Q: What does PET-MAD-S 1.6 (machine-learned potential) give for AuAg2In (space group Pmmm)?
A: The mean atomic volume is 18.5 A^3/atom.